Simulation summary

Q: What does HISS give for a neutral vacant Ni site (VNi) (next to 4 Co, 5 Ge and 4 Ni) in cobalt nickel germanide (CoNiGe) in Pmc2_1, no. 26 (24-site supercell)?
A: The density of states within about 0.4 eV of the Fermi level is 0.329 states/eV per atom.

Task: estimate the PBEsol+U result for a (001)-oriented wolframite-type VFeO4 surface in P2/c, no. 13 (9.5 Å slab) (remark: not the ground state).
Answer: largest spin moment on one atom 4.186 μB

Task: estimate the rVV10 result for tin mercury selenide (SnHgSe2) in R3m, no. 160.
Answer: calculated band gap 0.44 eV

Q: What does r²SCAN+D3(BJ)-ATM give for neutral C in an interstitial position (C_{i}) in Mo-Rh compound MoRh7 in Fm-3m, no. 225 (supercell of 32 atoms, under rhodium-rich conditions)?
A: The formation energy is 1.03 eV.

Q: What does PET-OMat-S (machine-learned potential) give for Hg substituting for Zn (8-fold site) in Sr2Ag4Zn3In in C222 (1 in 9)?
A: The substitution energy is -0.21 eV.

Task: estimate the HSE06 hybrid DFT result for a sheet of CoSb2O3Br2 in P-1 (1 layer) (remark: not the ground state).
Answer: net magnetic moment 0.38 μB per atom

Task: estimate the r2SCAN meta-GGA result for the (10-10) surface of Hf2Si in P-62m (18.8 Å film).
Answer: mean distance to the nearest neighbour 2.721 Å, distance between the film's outermost nuclei 17.20 Å and shortest distance between two atoms 2.626 Å

Q: What does rVV10 give for ZrP2O6F2 in P-3m1, no. 164?
A: The shear modulus (Hill average) is 29.31 GPa, the Young's modulus (Hill average) is 69.90 GPa, the elastic constant C11 is 162.6 GPa, the elastic constant C12 is 54.59 GPa and the elastic constant C13 is 18.54 GPa.